DFT results

## CrCo<sub>2</sub>Pt<sub>3</sub> intermetallic [Cmmm]
r2SCAN meta-GGA results
3d-projected local density of states at the Fermi level per eV per chromium atom: 0.81
3d-projected local density of states at the Fermi level per eV per cobalt atom: 0.49
5d-projected local density of states at the Fermi level per eV per platinum atom: 0.31

## Y<sub>2</sub>Rh<sub>3</sub>Sn<sub>5</sub> intermetallic [Cmc2<sub>1</sub>]
r2SCAN meta-GGA results
4d-projected local density of states at the Fermi level per eV per yttrium atom: 0.48
4d-projected local density of states at the Fermi level per eV per rhodium atom: 0.37
5s-projected local density of states at the Fermi level per eV per tin atom: 0.040
5p-projected local density of states at the Fermi level per eV per tin atom: 0.29

## TiMo<sub>8</sub> intermetallic [I4/mmm]
r2SCAN meta-GGA results
3d-projected local density of states at the Fermi level per eV per titanium atom: 0.47
4d-projected local density of states at the Fermi level per eV per molybdenum atom: 0.40

## Nb<sub>2</sub>RhPt intermetallic [I4/mmm]
r2SCAN meta-GGA results
4d-projected local density of states at the Fermi level per eV per niobium atom: 0.96
4d-projected local density of states at the Fermi level per eV per rhodium atom: 0.40
5d-projected local density of states at the Fermi level per eV per platinum atom: 0.21

## Sc<sub>11</sub>Zn<sub>4</sub>In<sub>9</sub> intermetallic [Cmmm]
r2SCAN meta-GGA results
3d-projected local density of states at the Fermi level per eV per scandium atom: 0.83
3d-projected local density of states at the Fermi level per eV per zinc atom: 0.015
5s-projected local density of states at the Fermi level per eV per indium atom: 0.014
5p-projected local density of states at the Fermi level per eV per indium atom: 0.18

## Ba2Pd4In3Ga [P-4m2]
r2SCAN meta-GGA results
5d-projected local density of states at the Fermi level per eV per barium atom: 0.59
4d-projected local density of states at the Fermi level per eV per palladium atom: 0.21
5s-projected local density of states at the Fermi level per eV per indium atom: 0.079
5p-projected local density of states at the Fermi level per eV per indium atom: 0.67
4s-projected local density of states at the Fermi level per eV per gallium atom: 0.048
4p-projected local density of states at the Fermi level per eV per gallium atom: 0.82

## BaSr<sub>7</sub>CoFe<sub>7</sub>O<sub>24</sub> [R3m]
r²SCAN+U results
5d-projected local density of states at the Fermi level per eV per barium atom: 0.002
4d-projected local density of states at the Fermi level per eV per strontium atom: 0.002
3d-projected local density of states at the Fermi level per eV per cobalt atom: 0.10
3d-projected local density of states at the Fermi level per eV per iron atom: 0.11
2p-projected local density of states at the Fermi level per eV per oxygen atom: 0.16

## SrCaPd<sub>2</sub>As<sub>2</sub> (strontium calcium palladium arsenide) [P-3m1]
r2SCAN meta-GGA results
4d-projected local density of states at the Fermi level per eV per strontium atom: 0.33
3d-projected local density of states at the Fermi level per eV per calcium atom: 0.31
4d-projected local density of states at the Fermi level per eV per palladium atom: 0.64
4s-projected local density of states at the Fermi level per eV per arsenic atom: 0.020
4p-projected local density of states at the Fermi level per eV per arsenic atom: 0.97

## Hf<sub>2</sub>MoNi intermetallic [P4/mmm]
r2SCAN meta-GGA results
5d-projected local density of states at the Fermi level per eV per hafnium atom: 0.59
4d-projected local density of states at the Fermi level per eV per molybdenum atom: 1.11
3d-projected local density of states at the Fermi level per eV per nickel atom: 0.41

## Fe<sub>4</sub>Pd<sub>3</sub>Pt<sub>2</sub> intermetallic [C2/m]
r2SCAN meta-GGA results
3d-projected local density of states at the Fermi level per eV per iron atom: 0.92
4d-projected local density of states at the Fermi level per eV per palladium atom: 0.29
5d-projected local density of states at the Fermi level per eV per platinum atom: 0.27

## tantalum arsenide [I4<sub>1</sub>md]
r2SCAN meta-GGA results
5d-projected local density of states at the Fermi level per eV per tantalum atom: 0.081
4s-projected local density of states at the Fermi level per eV per arsenic atom: 0.00
4p-projected local density of states at the Fermi level per eV per arsenic atom: 0.007

## EuIrGa<sub>2</sub> intermetallic [Cmcm]
r2SCAN meta-GGA results
5d-projected local density of states at the Fermi level per eV per europium atom: 0.44
4f-projected local density of states at the Fermi level per eV per europium atom: 1.03
5d-projected local density of states at the Fermi level per eV per iridium atom: 0.48
4s-projected local density of states at the Fermi level per eV per gallium atom: 0.047
4p-projected local density of states at the Fermi level per eV per gallium atom: 0.43

## Mg<sub>6</sub>GaSn<sub>2</sub> intermetallic [Immm]
r2SCAN meta-GGA results
4s-projected local density of states at the Fermi level per eV per gallium atom: 0.013
4p-projected local density of states at the Fermi level per eV per gallium atom: 1.04
5s-projected local density of states at the Fermi level per eV per tin atom: 0.011
5p-projected local density of states at the Fermi level per eV per tin atom: 0.62

## Pd<sub>3</sub>Pt<sub>3</sub>Zn intermetallic [P6<sub>3</sub>/m]
r2SCAN meta-GGA results
4d-projected local density of states at the Fermi level per eV per palladium atom: 1.18
5d-projected local density of states at the Fermi level per eV per platinum atom: 1.59
3d-projected local density of states at the Fermi level per eV per zinc atom: 0.012

## NbWNi<sub>6</sub> intermetallic [Pmm2]
r2SCAN meta-GGA results
4d-projected local density of states at the Fermi level per eV per niobium atom: 0.48
5d-projected local density of states at the Fermi level per eV per tungsten atom: 0.85
3d-projected local density of states at the Fermi level per eV per nickel atom: 0.44

## Ba<sub>3</sub>Ge<sub>2</sub>N<sub>2</sub> [P2<sub>1</sub>/m]
r²SCAN+rVV10 results
5d-projected local density of states at the Fermi level per eV per barium atom: 0.17
4s-projected local density of states at the Fermi level per eV per germanium atom: 0.009
4p-projected local density of states at the Fermi level per eV per germanium atom: 0.27
2p-projected local density of states at the Fermi level per eV per nitrogen atom: 0.11

## Ca<sub>2</sub>YCu<sub>9</sub> intermetallic [R-3m]
r2SCAN meta-GGA results
3d-projected local density of states at the Fermi level per eV per calcium atom: 0.60
4d-projected local density of states at the Fermi level per eV per yttrium atom: 1.16
3d-projected local density of states at the Fermi level per eV per copper atom: 0.10

## ScTiCo<sub>2</sub>Sb<sub>2</sub> (scandium titanium cobalt antimonide) [Pmn2<sub>1</sub>]
r2SCAN meta-GGA results
3d-projected local density of states at the Fermi level per eV per scandium atom: 1.12
3d-projected local density of states at the Fermi level per eV per titanium atom: 1.11
3d-projected local density of states at the Fermi level per eV per cobalt atom: 1.24
5s-projected local density of states at the Fermi level per eV per antimony atom: 0.010
5p-projected local density of states at the Fermi level per eV per antimony atom: 0.40

## Mg<sub>16</sub>AuAl<sub>12</sub> intermetallic [Cm]
r2SCAN meta-GGA results
5d-projected local density of states at the Fermi level per eV per gold atom: 0.068
3p-projected local density of states at the Fermi level per eV per aluminum atom: 0.33

## TmCoC2 [Amm2]
r2SCAN meta-GGA results
5d-projected local density of states at the Fermi level per eV per thulium atom: 0.24
3d-projected local density of states at the Fermi level per eV per cobalt atom: 0.82
2p-projected local density of states at the Fermi level per eV per carbon atom: 0.13

## La<sub>3</sub>PdCu<sub>2</sub>In<sub>3</sub> intermetallic [P-62m]
r2SCAN meta-GGA results
5d-projected local density of states at the Fermi level per eV per lanthanum atom: 0.84
4f-projected local density of states at the Fermi level per eV per lanthanum atom: 0.080
4d-projected local density of states at the Fermi level per eV per palladium atom: 0.14
3d-projected local density of states at the Fermi level per eV per copper atom: 0.071
5s-projected local density of states at the Fermi level per eV per indium atom: 0.022
5p-projected local density of states at the Fermi level per eV per indium atom: 0.54

## ZrNi<sub>2</sub>Al<sub>5</sub> intermetallic [I4/mmm]
r2SCAN meta-GGA results
4d-projected local density of states at the Fermi level per eV per zirconium atom: 0.59
3d-projected local density of states at the Fermi level per eV per nickel atom: 0.39
3p-projected local density of states at the Fermi level per eV per aluminum atom: 0.14

## B2Nb2Ru5Zn [P4/mbm]
r2SCAN meta-GGA results
4d-projected local density of states at the Fermi level per eV per niobium atom: 0.52
4d-projected local density of states at the Fermi level per eV per ruthenium atom: 0.64
3d-projected local density of states at the Fermi level per eV per zinc atom: 0.049
2p-projected local density of states at the Fermi level per eV per boron atom: 0.083

## Hg3Tl [Pm-3m]
r2SCAN meta-GGA results
5d-projected local density of states at the Fermi level per eV per mercury atom: 0.007
6s-projected local density of states at the Fermi level per eV per thallium atom: 0.012
6p-projected local density of states at the Fermi level per eV per thallium atom: 0.64